Computed values

clean TiN(100), reaction Ru(tmm)(CO)3 → Ru(tmm)(CO)2* + CO* (Ru(tmm)(CO)3 = tricarbonyl(trimethylenemethane)ruthenium) at a full inhibitor layer of N,N-dimethylaniline (bound by PhNMe2 → C8H10N* + ½ H2; 2.2 per nm²), 1.78 nm² cell, gas at 10 Pa | transition-state theory on r²SCAN+rVV10 (remark: not checked against measurements; a by-product's leaving isn't counted; its electronic state is in doubt; the product can fall back, so it assumes a further step that takes 1 s; with estimated vibrations) | log10 of the net rate per site in s⁻¹, ignoring competing reactions (150 °C): -22.5 | log10 of the net rate per site in s⁻¹, ignoring competing reactions (250 °C): -20.8 | log10 of the net rate per site in s⁻¹, ignoring competing reactions (350 °C): -19.6
a-InGaZnO₄ model prepared by cooling at 3 K/ps, O atom (bonded to 1 In, 1 Ga and 2 Zn; 2.93 Å from the defect) at an O vacancy holding one H (charge +1; as H on metal; the missing O was bonded to 2 In, 1 Ga and 1 Zn; nearest metals Ga at 1.6 Å, Zn at 2.0 Å, In at 2.2 Å, In at 2.6 Å and Zn at 3.3 Å) | r²SCAN (remark: such values missed their lab check; a learned potential made the glass) | quadrupole coupling C_Q of ¹⁷O: -3.77 MHz | field-gradient asymmetry η: 0.46
freestanding 6-cation-layer (-201) slab cleaved from bulk C2/m β-Ga₂O₃, indexed on a 12.2 × 3.0 × 5.8 Å cell, at +2% biaxial strain, bare | r²SCAN+rVV10 (remark: not checked against measurements) | surface energy (mean of both faces, relative to the equally strained crystal): 1.17 J/m2 | energy relative to the bulk β (C2/m) phase without strain: 306.8 meV per cation | energy of the equally strained crystal that it was cut from relative to the bulk β (C2/m) phase without strain: 23.8 meV per cation | magnitude of the difference between its faces' vacuum levels: 0.00 eV
gas-phase dissociative ionization e⁻ + AlMe(OMe) → AlMe + OCH3⁺ (rearranged) + 2 e⁻ | r²SCAN-D4//ωB97X-D3(BJ) (remark: not checked against measurements) | thermochemical threshold energy at 0 K: 10.92 eV
Si(OEt)4 adsorbed on α-cristobalite SiO2(101) with 2.4 OSiMe3 and 2.4 OH per nm², coverage 0.61 per nm², intact | r²SCAN+rVV10 (remark: not checked against measurements; one of several forms of this termination) | adsorption energy (negative if bound): -0.91 eV
wurtzite AlN co-doped with Ca (8.33% of cation sites) and Sn (8.33% of cation sites), stress-free, one quasi-random Al40Ca4Sn4N48 cell, single domain | HSE06 (remark: not checked against measurements) | elastic constant C11: 340 GPa | elastic constant C12: 130 GPa | elastic constant C13: 111 GPa | elastic constant C33: 314 GPa | elastic constant C44: 100 GPa
Si substituting for Hf at the 180° domain wall on (010) in ferroelectric orthorhombic (Pca2_1) HfO₂, with the tetragonal pattern reversed and the polar layers in register, which is locally Pbca, charge 0, defect at (0, 0, 0) of the non-polar parent's cell, one defect per 106 Å² of wall | PBEsol on r²SCAN+rVV10 geometries (remark: not checked against measurements) | binding energy to the wall (positive if they attract): 0.007 eV | size of its energy difference between the two domains: 0.001 eV
bare α-Al2O3(0001), N atom (bonded to 2 C and Si, and to Al of the surface) of intact adsorbed SiH3(NiPr2), coverage 0.73 per nm² | HSE06 ΔSCF on r²SCAN+rVV10 geometries (remark: its lab check passed, but had no case like this; at best metastable, as a reacted form is lower) | core-level N 1s binding energy (from the vacuum level of the adsorbate-free surface, calibrated to one measured line): 404.68 eV
CoCp(CO)2 adsorbed on Si(100)-(2×1), with one H on each dimer atom, coverage 0.85 per nm², intact | r²SCAN+rVV10 | net Bader charge on the adsorbate: -0.02 e | vacuum level shift on adsorption: -0.14 eV
cleavage of the Si–Cl bond in Si(SiH₃)₃–Cl (a cluster model of halogen-etched silicon) by HF in aqueous solution, 3 further explicit waters, etchant at 1 mol/L, associative path | ωB97M-V/SMD//B3LYP-D4 (remark: this method missed its lab check; rough, as its top isn't a saddle; a lower path may exist) | gas-phase electronic part of the Gibbs energy barrier at 25 °C: 246.6 kJ/mol | continuum solvation part of the Gibbs energy barrier at 25 °C: -238.3 kJ/mol | zero-point part of the Gibbs energy barrier at 25 °C: 6.3 kJ/mol | thermal enthalpy part of the Gibbs energy barrier at 25 °C: 2.4 kJ/mol | entropic (-TΔS) part of the Gibbs energy barrier at 25 °C: 44.2 kJ/mol
vacancy of Pb paired with a vacancy of O at the 180° domain wall on (100) in tetragonal PbTiO3, with a and b clamped to SrTiO3, charge 0, defect at (0, 0, 0) and (-0.5, 0, -0.5) of the non-polar parent's cell, one defect per 65 Å² of wall, wall moving held flat | HSE06 on r²SCAN+rVV10 geometries (remark: not checked against measurements; may not be converged with the cell's length) | barrier for the wall to step through the defect (easier direction): 0.344 eV | barrier for the wall to step through the defect (harder direction): 0.792 eV | highest overall climb for the wall to pass the defect (easier direction): 0.718 eV | highest overall climb for the wall to pass the defect (harder direction): 1.218 eV | barrier for the same area of wall without the defect: 0.402 eV
abstraction reaction Ni(dmap)2(g) + H(g) → Ni(CH₃N(CH₂)CH₂CH(CH₃)O)(dmap)(g) + H₂(g), dmap: 1-dimethylamino-2-propoxide | transition-state theory with Eckart tunneling on ωB97M-V//ωB97X-D3(BJ) (remark: not checked against measurements; spin-contaminated) | log10 of the rate constant in cm³ molecule⁻¹ s⁻¹ (100 °C, high-pressure limit): -14.7 | log10 of the rate constant in cm³ molecule⁻¹ s⁻¹ (200 °C, high-pressure limit): -13.9 | log10 of the rate constant in cm³ molecule⁻¹ s⁻¹ (300 °C, high-pressure limit): -13.3 | log10 of the rate constant in cm³ molecule⁻¹ s⁻¹ (400 °C, high-pressure limit): -12.8
CH₃C on Co(0001) | optB88-vdW//rev-vdW-DF2 (remark: the same calculation in rev-vdW-DF2 missed its lab check) | formation energy (against CH4(g) and H2(g)): 1.34 eV
non-crystalline RuO₂ skin on Ru(0001) carrying 3.8 OH groups per nm² (native oxide of ruthenium, modelled), reaction Ru(tmm)(CO)3 → Ru(tmm)(CO)2* + CO (Ru(tmm)(CO)3 = tricarbonyl(trimethylenemethane)ruthenium) at a full inhibitor layer of (dimethylamino)trimethylsilane (bound by SiMe3(NMe2) + H* → SiC3H9* + C2H7N; 2.5 per nm²), 1.57 nm² cell | r²SCAN+rVV10 (remark: not checked against measurements; a surface atom is drawn up, over an unknown barrier; one patch of a glass that a learned potential made) | reaction energy (from the separated reactants to the separated products): 1.65 eV
*Ta(CH₃)₃Cl₂ + *AlH₂ → *Ta(CH₃)₃Cl + *AlH₂Cl on Al-terminated Al₃Ta(110) | optB88-vdW//rev-vdW-DF2 (remark: the same calculation in rev-vdW-DF2 missed its lab check; an adsorbed state has a lower form, perhaps behind a barrier; the path may rise further; only an estimate, as no saddle converged) | activation barrier from the separately adsorbed reactants: 0.08 eV
vacant O site near the boundary between non-crystalline HfO₂ and non-crystalline SiO₂, 3.1 Å into the amorphous SiO2 from interface 1, at a site bonded to 2 Si | r²SCAN (remark: one site in one model; one charge is only metastable; the same calculation in HSE06 missed its lab check) | transition level above valence band of amorphous HfO2 (-1/-2): 4.78 eV
SrAl₂ (space group Imma), r2SCAN structure, axes a < c < b | r²SCAN + Boltzmann transport with a constant mean free path (remark: this method missed its lab check; the bands' parts of the mean Hall coefficient nearly cancel, so unequal scattering could change even its sign; so anisotropic that a polycrystal's value can lie far from the mean) | apparent carrier density from the size of the mean Hall coefficient at 295 K: 1.58 ×10²² cm⁻³ | Hall mobility at 295 K per nm of mean free path: 0.738 cm²/(V s)
polar Pca2₁ phase of HfO₂ with 12.5 cat.% Sm and compensating vacancies on 3.12% of O sites, stress-free, one quasi-random Hf28Sm4O62 cell | r²SCAN (remark: not checked against measurements) | Hill bulk modulus: 199 GPa | Hill shear modulus: 90 GPa
AlN, Ga interstitial (Gaᵢ), in the lowest form on its migration path | r²SCAN (remark: a rival form or path lies close; not checked against measurements) | relaxation volume (charge +3, Fermi level at the valence band top): 11.9 Å³ | relaxation volume (charge +3, Fermi level at the conduction band bottom): 32.1 Å³
amorphous 4:1:1 indium-gallium-zinc oxide, O atom (bonded to 2 In and 1 Ga; to 2 In and 2 Ga without the defect; 3.24 Å from the defect) at an O vacancy (charge 0; the missing O was bonded to 2 In and 1 Ga; nearest metals In at 1.6 Å, In at 1.8 Å, Ga at 2.8 Å, In at 3.2 Å and In at 3.9 Å) | LAK on r²SCAN geometries (remark: such values missed their lab check; a learned potential made the glass; includes a lasting rearrangement of the glass) | quadrupole coupling C_Q of ¹⁷O: 4.33 MHz
gas-phase reaction Al(vinyl)3 → AlH(vinyl)2 + C2H2 | CCSD(T)//PBE0-D3(BJ) (remark: not checked against measurements) | activation enthalpy at 298 K (one step): 201.0 kJ/mol
antiparallel SnS₂ homobilayer with the stacking sequence AbC AcB, under a vertical pressure of 2 GPa, sites lettered from the bottom, anions in capitals | rev-vdW-DF2 with spin-orbit coupling (remark: not checked against measurements) | valence band maximum relative to the vacuum above (at 0.41 of the way from Γ to K): -6.783 eV | share of the valence band maximum on layer 1 from the bottom: 50 % | share of the valence band maximum on layer 2 from the bottom: 50 % | conduction band minimum relative to the vacuum above (at M): -5.522 eV | share of the conduction band minimum on layer 1 from the bottom: 30 % | share of the conduction band minimum on layer 2 from the bottom: 70 %
clean MgO(100), C atom (bonded to H, 2 C and Zr; one of 5 alike) of intact adsorbed ZrCp(NMe2)3, coverage 0.71 per nm² | HSE06 ΔSCF on r²SCAN+rVV10 geometries (remark: not checked against measurements; a bond of the surface opens) | core-level C 1s binding-energy shift (relative to C bonded to H, 2 C and Zr in gaseous ZrCp(NMe2)3): -0.87 eV
HN(CH3)2 adsorbed on Si-terminated C54-TiSi2(111) | rev-vdW-DF2 (remark: this method missed its lab check on binding energies) | harmonic free energy of adsorption at 10 Pa (200 °C): 0.30 eV | harmonic free energy of adsorption at 10 Pa (300 °C): 0.55 eV | harmonic free energy of adsorption at 10 Pa (400 °C): 0.79 eV
gaseous InMeBr, name: bromo(methyl)indium | ωB97M-V//ωB97X-D3(BJ) | In 5s share of the orbital emptied by vertical ionization: 32 % | In 5p share of the orbital emptied by vertical ionization: 25 % | C 2p share of the orbital emptied by vertical ionization: 18 % | Br 4p share of the orbital emptied by vertical ionization: 14 % | share of the orbital emptied by vertical ionization that lies outside the free atoms' occupied shells: 7 % | root-mean-square radius of the orbital emptied by vertical ionization: 2.1 Å
non-crystalline In-Ga oxide of metal composition In:Ga = 1:1, Ga atom (neighbours O at 1.82, 1.83 and 1.85 Å; H at 1.61 Å; nearest metal Ga at 3.18 Å; 1.61 Å from the defect) at an O vacancy holding one H (charge 0; as H on metal; the missing O was bonded to 3 Ga; nearest metals Ga at 1.8 Å, In at 2.0 Å, Ga at 2.7 Å, Ga at 3.3 Å and Ga at 3.4 Å) | LAK on r²SCAN geometries (remark: not checked against measurements; a learned potential made the glass; the isotropic part lacks core polarization; this form is never the stable one in HSE06) | isotropic ⁶⁹Ga hyperfine coupling: 37.7 MHz | principal ⁶⁹Ga hyperfine value (smallest in size): 34.4 MHz | principal ⁶⁹Ga hyperfine value (middle in size): 34.8 MHz | principal ⁶⁹Ga hyperfine value (largest in size): 43.8 MHz
gas-phase reaction CoCp(C2H4)2 + H2 → CoH(C2H4)2 + CpH | r²SCAN-D4//PBE0-D3(BJ) (remark: not checked against measurements; a ground state's spin is unsure) | reaction enthalpy at 298 K: 183.0 kJ/mol
polar orthorhombic (Pca21) ZrO₂, (111) film at +3% biaxial strain | r²SCAN (remark: not checked against measurements) | lattice constant a: 5.361 Å | lattice constant b: 5.137 Å | lattice constant c: 5.142 Å
5-layer stack of BN in Ab Bc Cb Bc Ab stacking, sites lettered from the bottom, anions in capitals | LDA (remark: not checked against measurements) | spacing between the facing atomic planes of layers 1 and 2 (from the bottom): 3.229 Å | spacing between the facing atomic planes of layers 2 and 3 (from the bottom): 3.254 Å | spacing between the facing atomic planes of layers 3 and 4 (from the bottom): 3.254 Å | spacing between the facing atomic planes of layers 4 and 5 (from the bottom): 3.229 Å
amorphous HfO₂ surface with an OH density of 6.7 nm⁻², reaction O-H* + Ru(EtCp)(NC4H4) → O-Ru(NC4H4)* + EtCpH (Ru(EtCp)(NC4H4) = (ethylcyclopentadienyl)(pyrrolyl)ruthenium), 1.19 nm² cell | rev-vdW-DF2//r²SCAN+rVV10 (remark: not checked against measurements; one patch of a glass that a learned potential made) | reaction energy (from the separated reactants to the adsorbed products): -0.22 eV | reaction energy (from the separated reactants to the separated products): 0.99 eV | desorption energy of the gaseous product: 1.21 eV
complex of MoBr₃ with CH₃Br produced in the gas-phase abstraction reaction between MoBr₄ and CH₃, quartet | ωB97M-V//ωB97X-D3(BJ) (remark: not checked against measurements) | enthalpy at 298 K relative to the separated reactants: -67.7 kJ/mol
*WCl₅ → *WCl₄ + *Cl over W(110) | rev-vdW-DF2 (remark: this method puts whole depositions too far uphill) | reaction energy (each species adsorbed separately): -0.87 eV